DFT results

1. orthorhombic nickel tin phosphide Ni2SnP (space group Pnma), r2SCAN structure, axes b < c < a: r²SCAN (ρ₀λ)_a, constant mean free path 19.5 ×10⁻¹⁶ Ω m², (ρ₀λ)_b, constant mean free path 9.57 ×10⁻¹⁶ Ω m², ρ₀λ product along c (constant mean free path approximation) 25.0 ×10⁻¹⁶ Ω m², ρλ (constant λ, from direction-averaged σ) 15.3 ×10⁻¹⁶ Ω m²
2. rhombohedral Al-Mo compound Al5Mo (space group R-3c), r2SCAN structure: HSE (ρ₀λ)_a, constant mean free path 22.8 ×10⁻¹⁶ Ω m², ρ₀λ product along c (constant mean free path approximation) 20.1 ×10⁻¹⁶ Ω m², ρλ (constant λ, from direction-averaged σ) 21.8 ×10⁻¹⁶ Ω m²
3. rutile PtO2, r2SCAN structure: r²SCAN (remark: it has a gap, or nearly one, in some functional, so may be no metal; the lattice has imaginary phonons at 295 K in one or more functionals) (ρ₀λ)_a, constant mean free path 35.6 ×10⁻¹⁶ Ω m², ρ₀λ product along c (constant mean free path approximation) 36.6 ×10⁻¹⁶ Ω m², ρλ (constant λ, from direction-averaged σ) 35.9 ×10⁻¹⁶ Ω m²
4. hexagonal niobium selenide Nb3Se4 (space group P6_3/m), r2SCAN structure: r²SCAN (ρ₀λ)_a, constant mean free path 299 ×10⁻¹⁶ Ω m², ρ₀λ product along c (constant mean free path approximation) 17.5 ×10⁻¹⁶ Ω m², ρλ (constant λ, from direction-averaged σ) 47.0 ×10⁻¹⁶ Ω m²
5. YIr4B4 (space group P42/n), r2SCAN structure: r²SCAN (ρ₀λ)_a, constant mean free path 52.7 ×10⁻¹⁶ Ω m², ρ₀λ product along c (constant mean free path approximation) 16.0 ×10⁻¹⁶ Ω m², ρλ (constant λ, from direction-averaged σ) 29.8 ×10⁻¹⁶ Ω m²
6. HfRhGe (space group Pnma), r2SCAN structure, axes b < a < c: r2SCAN+SOC (ρ₀λ)_a, constant mean free path 22.5 ×10⁻¹⁶ Ω m², (ρ₀λ)_b, constant mean free path 16.3 ×10⁻¹⁶ Ω m², ρ₀λ product along c (constant mean free path approximation) 14.7 ×10⁻¹⁶ Ω m², ρλ (constant λ, from direction-averaged σ) 17.2 ×10⁻¹⁶ Ω m²
7. NbOsTe4 (space group Pmn21), r2SCAN structure, axes a < b < c: r2SCAN+SOC (remark: without dispersion, so weakly bound layers or chains may lie too far apart) (ρ₀λ)_a, constant mean free path 26.3 ×10⁻¹⁶ Ω m², (ρ₀λ)_b, constant mean free path 118 ×10⁻¹⁶ Ω m², ρ₀λ product along c (constant mean free path approximation) 239 ×10⁻¹⁶ Ω m², ρλ (constant λ, from direction-averaged σ) 59.2 ×10⁻¹⁶ Ω m²
8. B1 YTe, r2SCAN structure: r2SCAN+SOC (remark: without dispersion, so weakly bound layers or chains may lie too far apart; the lattice has imaginary phonons at 295 K in one or more functionals) ρλ at constant λ 12.2 ×10⁻¹⁶ Ω m²
9. C54 TiGe2 (space group Fddd), r2SCAN structure, axes a < b < c: r²SCAN (ρ₀λ)_a, constant mean free path 12.8 ×10⁻¹⁶ Ω m², (ρ₀λ)_b, constant mean free path 14.8 ×10⁻¹⁶ Ω m², ρ₀λ product along c (constant mean free path approximation) 15.4 ×10⁻¹⁶ Ω m², ρλ (constant λ, from direction-averaged σ) 14.2 ×10⁻¹⁶ Ω m²
10. L12 Mg3In (space group Pm-3m): LAK (remark: not checked against measurements) ρλ at constant λ 9.57 ×10⁻¹⁶ Ω m²
11. orthorhombic magnesium nickel phosphide MgNi2P (space group Pnma), r2SCAN structure, axes c < b < a: r²SCAN (ρ₀λ)_a, constant mean free path 40.0 ×10⁻¹⁶ Ω m², (ρ₀λ)_b, constant mean free path 22.0 ×10⁻¹⁶ Ω m², ρ₀λ product along c (constant mean free path approximation) 19.4 ×10⁻¹⁶ Ω m², ρλ (constant λ, from direction-averaged σ) 24.6 ×10⁻¹⁶ Ω m²
12. CaGe (space group Cmcm), r2SCAN structure, axes c < a < b: LAK (ρ₀λ)_a, constant mean free path 34.9 ×10⁻¹⁶ Ω m², (ρ₀λ)_b, constant mean free path 59.8 ×10⁻¹⁶ Ω m², ρ₀λ product along c (constant mean free path approximation) 22.4 ×10⁻¹⁶ Ω m², ρλ (constant λ, from direction-averaged σ) 33.4 ×10⁻¹⁶ Ω m²
13. CaCu5-type YCu5 (space group P6/mmm), r2SCAN structure: r2SCAN+SOC (ρ₀λ)_a, constant mean free path 13.6 ×10⁻¹⁶ Ω m², ρ₀λ product along c (constant mean free path approximation) 6.16 ×10⁻¹⁶ Ω m², ρλ (constant λ, from direction-averaged σ) 9.69 ×10⁻¹⁶ Ω m²
14. hexagonal Zr-Sn compound Zr5Sn4 (space group P6_3/mcm), r2SCAN structure: r²SCAN (ρ₀λ)_a, constant mean free path 32.9 ×10⁻¹⁶ Ω m², ρ₀λ product along c (constant mean free path approximation) 15.1 ×10⁻¹⁶ Ω m², ρλ (constant λ, from direction-averaged σ) 23.6 ×10⁻¹⁶ Ω m²
15. orthorhombic Nb4B3C2 (space group Cmcm), r2SCAN structure, axes c < a < b: r2SCAN+SOC (ρ₀λ)_a, constant mean free path 16.5 ×10⁻¹⁶ Ω m², (ρ₀λ)_b, constant mean free path 63.5 ×10⁻¹⁶ Ω m², ρ₀λ product along c (constant mean free path approximation) 15.7 ×10⁻¹⁶ Ω m², ρλ (constant λ, from direction-averaged σ) 21.4 ×10⁻¹⁶ Ω m²
16. La4As3 (space group I-43d), r2SCAN structure: r2SCAN+SOC (remark: without dispersion, so weakly bound layers or chains may lie too far apart) ρλ at constant λ 23.1 ×10⁻¹⁶ Ω m²
17. L12 TaIr3 (space group Pm-3m), r2SCAN structure: HSE ρλ at constant λ 15.2 ×10⁻¹⁶ Ω m²
18. tetragonal Y-Au compound Y3Au2 (space group P4/mbm), r2SCAN structure: r²SCAN (ρ₀λ)_a, constant mean free path 26.3 ×10⁻¹⁶ Ω m², ρ₀λ product along c (constant mean free path approximation) 19.7 ×10⁻¹⁶ Ω m², ρλ (constant λ, from direction-averaged σ) 23.6 ×10⁻¹⁶ Ω m²
19. tetragonal Pd-Be compound PdBe12 (space group I4/mmm), r2SCAN structure: LAK (ρ₀λ)_a, constant mean free path 24.9 ×10⁻¹⁶ Ω m², ρ₀λ product along c (constant mean free path approximation) 16.2 ×10⁻¹⁶ Ω m², ρλ (constant λ, from direction-averaged σ) 21.1 ×10⁻¹⁶ Ω m²
20. tetragonal Lu-Co-Ga compound LuCoGa5 (space group P4/mmm), r2SCAN structure: LAK (ρ₀λ)_a, constant mean free path 14.1 ×10⁻¹⁶ Ω m², ρ₀λ product along c (constant mean free path approximation) 30.7 ×10⁻¹⁶ Ω m², ρλ (constant λ, from direction-averaged σ) 17.2 ×10⁻¹⁶ Ω m²
21. MnP-type RhGe, r2SCAN structure, axes b < a < c: r²SCAN (ρ₀λ)_a, constant mean free path 32.7 ×10⁻¹⁶ Ω m², (ρ₀λ)_b, constant mean free path 7.73 ×10⁻¹⁶ Ω m², ρ₀λ product along c (constant mean free path approximation) 18.5 ×10⁻¹⁶ Ω m², ρλ (constant λ, from direction-averaged σ) 14.0 ×10⁻¹⁶ Ω m²
22. cubic strontium platinum germanide SrPtGe (space group P2_13), r2SCAN structure: r2SCAN+SOC ρλ at constant λ 42.6 ×10⁻¹⁶ Ω m²
23. C49 ZrSi2, r2SCAN structure, axes c < a < b: HSE (ρ₀λ)_a, constant mean free path 22.0 ×10⁻¹⁶ Ω m², (ρ₀λ)_b, constant mean free path 41.8 ×10⁻¹⁶ Ω m², ρ₀λ product along c (constant mean free path approximation) 18.3 ×10⁻¹⁶ Ω m², ρλ (constant λ, from direction-averaged σ) 24.2 ×10⁻¹⁶ Ω m²
24. half-Heusler NiZnSb: GGA-PBEsol (remark: not checked against measurements) ρλ at constant λ 9.78 ×10⁻¹⁶ Ω m²
25. orthorhombic yttrium osmium boride YOsB4 (space group Pbam), r2SCAN structure, axes c < a < b: r²SCAN (ρ₀λ)_a, constant mean free path 26.2 ×10⁻¹⁶ Ω m², (ρ₀λ)_b, constant mean free path 28.7 ×10⁻¹⁶ Ω m², ρ₀λ product along c (constant mean free path approximation) 36.1 ×10⁻¹⁶ Ω m², ρλ (constant λ, from direction-averaged σ) 29.8 ×10⁻¹⁶ Ω m²
26. orthorhombic Sr-Tl compound Sr3Tl5 (space group Cmcm), r2SCAN structure, axes b < a < c: HSE (ρ₀λ)_a, constant mean free path 32.8 ×10⁻¹⁶ Ω m², (ρ₀λ)_b, constant mean free path 32.7 ×10⁻¹⁶ Ω m², ρ₀λ product along c (constant mean free path approximation) 25.8 ×10⁻¹⁶ Ω m², ρλ (constant λ, from direction-averaged σ) 30.1 ×10⁻¹⁶ Ω m²
27. hexagonal ZrP (space group P63/mmc), r2SCAN structure: GGA-PBEsol (ρ₀λ)_a, constant mean free path 22.8 ×10⁻¹⁶ Ω m², ρ₀λ product along c (constant mean free path approximation) 37.3 ×10⁻¹⁶ Ω m², ρλ (constant λ, from direction-averaged σ) 26.2 ×10⁻¹⁶ Ω m²
28. tetragonal barium nickel phosphide BaNi2P2 (space group I4/mmm), r2SCAN structure: LAK (ρ₀λ)_a, constant mean free path 8.18 ×10⁻¹⁶ Ω m², ρ₀λ product along c (constant mean free path approximation) 27.0 ×10⁻¹⁶ Ω m², ρλ (constant λ, from direction-averaged σ) 10.7 ×10⁻¹⁶ Ω m²
29. tetragonal calcium palladium silicide CaPd2Si2 (space group I4/mmm), r2SCAN structure: HSE (ρ₀λ)_a, constant mean free path 11.1 ×10⁻¹⁶ Ω m², ρ₀λ product along c (constant mean free path approximation) 11.4 ×10⁻¹⁶ Ω m², ρλ (constant λ, from direction-averaged σ) 11.2 ×10⁻¹⁶ Ω m²
30. rhombohedral La-Pd compound La3Pd4 (space group R-3), r2SCAN structure: r2SCAN+SOC (ρ₀λ)_a, constant mean free path 35.4 ×10⁻¹⁶ Ω m², ρ₀λ product along c (constant mean free path approximation) 16.7 ×10⁻¹⁶ Ω m², ρλ (constant λ, from direction-averaged σ) 25.8 ×10⁻¹⁶ Ω m²
31. MoP2 (space group Cmc21), r2SCAN structure, axes a < c < b: r²SCAN (ρ₀λ)_a, constant mean free path 44.0 ×10⁻¹⁶ Ω m², (ρ₀λ)_b, constant mean free path 91.8 ×10⁻¹⁶ Ω m², ρ₀λ product along c (constant mean free path approximation) 34.9 ×10⁻¹⁶ Ω m², ρλ (constant λ, from direction-averaged σ) 48.1 ×10⁻¹⁶ Ω m²
32. Heusler CuAuZn2 (space group Fm-3m), r2SCAN structure: HSE (remark: the lattice has imaginary phonons at 295 K in one or more functionals) ρλ at constant λ 8.05 ×10⁻¹⁶ Ω m²